Calculated properties

Formula; Space group; System; Functional; Theoretical energy band gap [eV]
Pb4ZnTeSe4; I4/m; -; TM; 0.35
Mg2ZnO3; I4/mmm; under uniaxial strain of +1.6% in the [001] direction; TM; 2.32
TiAl5; Amm2; -; HSE03; 0.00
Hf3ZrGe4Sb4; I4mm; under an applied pressure of 4 GPa; HSE; 0.00